Simulation summary

[DFT (PBE)] GeSi3TiZr (1 0 0) surface in C2, No. 5, 8.6 Å slab (remark: doubtful: it includes the strain energy of another functional's geometry): specific surface energy = 1.51 J/m2